1. methyl-terminated amorphous SiO₂ with residual OH (2.8 Si-CH₃ and 1.4 OH per nm²), a model of SiOCH, reaction O-H* + RuCpEt(CO)2 → O-Ru(C5H5)(CO)2* + C2H6 (RuCpEt(CO)2 = dicarbonyl(cyclopentadienyl)(ethyl)ruthenium) at a full inhibitor layer of bis(dimethylamino)dimethylsilane (bound by SiMe2(NMe2)2 + H* → SiC4H12N* + C2H7N; 0.7 per nm²), 1.45 nm² supercell: r2SCAN+rVV10 (remark: an unconfirmed saddle; one patch of a glass that a learned potential made; the slab may have a lower form) reacting H-C distance at the transition state 1.22 Å, reacting Ru-O distance at the transition state 3.00 Å, reacting O-H distance at the transition state 1.58 Å, reacting Ru-C distance at the transition state 2.52 Å